At the PBEsol level, orthorhombic Y2Te3 (Fddd) shows a computed band gap of 0.36 eV.
At the DD-r2SCANH level, the neutral Hg self-interstitial in orthorhombic Na2HgBr4 (Cmmm) (28-site supercell) (remark: doubtful) shows a computed largest eigenvalue gap in the neighborhood of the Fermi level of 2.209 eV.
According to r2SCAN, a trigonal BaRhO6I(11-20) slab (P312) (5.2 Å slab) has an EA of 4.53 eV.
At the HISS level, cubic TiRuCoGe (F-43m) shows a DOS near EF (about ±0.2 eV) of 0.232 states/eV per atom, a spin polarization around the Fermi energy of 100 % and a highest spin moment of any atom of 1.564 μB.
According to vdW-DF3-opt1, a nanosheet of rhombohedral HfPt2S6 (R-3) (1-layer) has an EA of 4.81 eV.
According to HSE03, tetragonal PdNi4 (I4/m) has a DOS near EF (about ±0.2 eV) of 0.428 states/eV per atom, a spin polarization around the Fermi energy of -46.00 % and a highest spin moment of any atom of 0.955 μB.
At the r2SCAN level, a neutral Fe-on-Sc antisite (site 2 of 5) in Sc12FeAl3 (P4/mmm) (32-atom cell, from the pure elements) (remark: doubtful) shows a defect formation enthalpy ΔHf of 0.78 eV.
At the MS1 level, Ga4Al2N3AsP2 (R3) (remark: doubtful: it includes the strain energy of another functional's geometry) shows a formation energy per atom of -0.36 eV per atom.
According to DSH, Lu substituting for Sr in Ruddlesden-Popper Sr2TiO4 (I4/mmm) (1 in 10) (remark: doubtful) has a net magnetic moment of the simulation cell (spin only) of 0.500 μB and a highest spin moment of any atom of 0.107 μB.
According to r2SCAN+D3(BJ), a nanosheet of 3R-WS2 (3 layers thick) (remark: doubtful) has an EA of 4.04 eV.
According to optB86b-vdW, cubic Rh4NiPt3Ge4 (P-43m) has a cell volume per atom of 15.8 Å³ per atom.
According to PBEsol, a rhombohedral CaPuO4(11-20) slab (R-3m) (3.8 Å slab) has a highest spin moment of any atom of 1.874 μB.
According to r2SCAN, the (110) surface of Cs2CrF6 (Fm-3m) (12.6 Å film) has a valence band maximum below the vacuum level of 6.53 eV.
According to HSE06, P substituting for N (next to 1 Al and 3 Ga) in InGa3Al2N6 (P31m) (1 in 18) (remark: doubtful: it includes the strain energy of another functional's geometry) has a substitution energy of 2.27 eV.
According to PET-OMAD-S (machine-learned potential), tetragonal MgHf2In3 (P4/mmm) has a modulus of rigidity (Hill average) of 18.10 GPa, a VRH-averaged elastic modulus E of 49.99 GPa, an elastic tensor component C11 of 108.5 GPa, an elastic tensor component C12 of 33.96 GPa, an elastic tensor component C13 of 56.11 GPa and an elastic tensor component C33 of 131.6 GPa.
According to HSE06, a neutral vacant Sn site in monoclinic Mg3CdSn2O8 (C2/m) (28-atom supercell, referenced to the pure elements) (remark: doubtful: it includes the strain energy of another functional's geometry) has a defect formation enthalpy ΔHf of 10.97 eV.